Calculated properties

Hf3NbO [#221] / DFT-r2SCAN / calculated band gap 0.00 eV